Computed values

O/c-TaN(100) (cubic phase) with 5.2 O atoms nm⁻² adsorbed on the originally clean surface, reaction H2O(g) → O(surface) + H2(g), 0.77 nm² cell
functional: rev-vdW-DF2//r2SCAN+rVV10
remark: not checked against measurements; a rebuilt layer, which a real surface needn't reach; the starting surface has a lower form
mean reaction energy between zero coverage and this coverage: -1.55 eV

Si(110), with one H on each top Si atom, then modified (added HF: 4.8 per nm²), recoil ejection of F from the surface, kick along the outward normal to the F atom, which has 1 F-Si bond to the surface and is outermost, 1.25 nm² cell at 0 K, one trajectory after a recoil of 8.576 eV
functional: r2SCAN molecular dynamics
net potential-energy increase ΔE$_{p}$ after 6 fs: 1.77 eV
net potential-energy increase ΔE$_{p}$ after 13.03 fs: 3.69 eV
net potential-energy increase ΔE$_{p}$ after 20.03 fs: 4.81 eV
net potential-energy increase ΔE$_{p}$ after 30.53 fs: 5.74 eV
net potential-energy increase ΔE$_{p}$ after 41.03 fs: 6.29 eV
net potential-energy increase ΔE$_{p}$ after 54.53 fs: 6.63 eV

amorphous indium gallium zinc oxide with an atomic ratio of In:Ga:Zn = 2:1:2, Zn atom (bonded to 5 O; 3.24 Å from the defect) at an O vacancy (charge 0; the missing O was bonded to 2 In, 1 Ga and 1 Zn; nearest metals Zn at 1.5 Å, Ga at 1.6 Å, In at 2.7 Å, In at 2.7 Å and Zn at 3.2 Å)
functional: LAK on r2SCAN geometries
remark: such values missed their lab check; a learned potential made the glass
⁶⁷Zn quadrupolar coupling constant C_Q: -5.6 MHz

amorphous HfO$_{2}$/amorphous InGaZnO$_{4}$ heterostructure, O vacancy with added H (charge +3; 2.7 Å into the amorphous HfO2 from the interface; nearest its centre are H at 0.0 Å, O at 1.0 Å and O at 1.5 Å) in a stack
functional: PBEsol on HSE06 geometries
remark: atoms' shifts narrowly missed their lab check; one small model of the interface; includes a wider rearrangement of the stack; atoms move off their sites; the passivant doesn't stay bonded at the defect
defect-induced chemical shift of the hafnium 4f binding energy (initial state, one atom, lower-valued of 2 environments at 2.7 Å from the defect centre): -0.10 eV
initial-state Hf 4f core-level shift (CLS) in binding energy due to the defect for a single atom at 2.7 Å from its centre (higher in value of 2 inequivalent sites there): 0.40 eV
O 1s ΔBE due to the defect (initial state, single atom, r = 2.9 Å from the defect centre): 0.15 eV
Hf 4f ΔBE due to the defect (initial state, single atom, r = 2.9 Å from the defect centre): 0.43 eV
change in Hf 4f binding energy on introducing the defect (initial-state model, 2-atom average at 3.0 Å from the defect centre): 0.19 eV
O 1s ΔBE due to the defect (initial state, single atom, r = 3.1 Å from the defect centre): -0.08 eV

amorphous indium gallium zinc oxide with an atomic ratio of In:Ga:Zn = 3:2:1, O atom (bonded to 2 Ga and 1 Zn; 3.32 Å from the defect) at interstitial H (charge +1; as a hydroxyl; nearest metals Zn at 2.4 Å, In at 2.5 Å, Zn at 2.5 Å, Ga at 2.6 Å and Zn at 2.7 Å)
functional: r²SCAN
remark: not checked against measurements; a learned potential made the glass; without the cell's charged background, about 0.2 eV higher per unit of positive charge; with the core hole its sign may differ
initial-state contribution to the O 1s binding energy shift from the average over O atoms in the defect-free film: 0.25 eV
change in the atom's initial-state O 1s binding energy on introducing the defect: 0.12 eV

a-InGaZnO$_{4}$ cooled at a rate of 3 × 10¹² K/s, O atom (bonded to 2 In and 1 Zn; to 2 In and 2 Zn without the defect; 3.69 Å from the defect) at an O vacancy with one H 3.6 Å away (charge -1; as H on metal; the missing O was bonded to 2 In and 1 Zn; the metals nearest to the vacant site are Zn at 1.4 Å, Ga at 1.5 Å, In at 2.4 Å, Zn at 2.9 Å and Zn at 3.5 Å)
functional: r²SCAN
remark: such values missed their lab check; a learned potential made the glass; metals trap two of the electrons, and in HSE06 such forms are almost never as stable as charge +1; the sign means little, as η is near 1
¹⁷O C_Q: -3.08 MHz
η (EFG): 0.97

TiCl$_{4}$* on Al-terminated Al$_{3}$Ti(110) precovered by CH$_{3}$CH(CH$_{2}$)CH$_{3}$* at 3.6 nm⁻², 1.4 nm² cell
functional: RPBE//rev-vdW-DF2
remark: a rough estimate, and no saddle
energy barrier for the molecule to penetrate the adlayer, relative to the gas phase: 2.63 eV

adsorbate-free Al(111), band of the Al-Cl stretch of Cl bonded to Al and Mo (mixed with the motion of the slab's own bonds; the lower in wavenumber of 2 such; 2 modes per cell) at the reacting site after the step MoCl4* → MoCl3* + Cl* (earlier: MoCl5 dissociates at its bond to Cl), 1.1 nm² cell
functional: GGA-PBEsol
remark: the product may have lower forms
d$_{avg}$ of the bonds involved in the stretching mode: 2.254 angstrom